hydroxylated m-HfO2(-111) with terminal and bridging OH coverages of 2.3 and 2.3 nm⁻², surface Hf atom (bonded to 6 O, and to N of the adsorbate; 1.8 Å below the adsorbate-free surface's top heavy atom) beside intact adsorbed N2H4, coverage 0.76 per nm²
functional: HSE06 ΔSCF on r²SCAN+rVV10 geometries
remark: its lab check passed, but had no case like this; less sure for a transition metal in a compound
core-level Hf 4f7/2 binding-energy shift (relative to the substrate's own line): 0.07 eV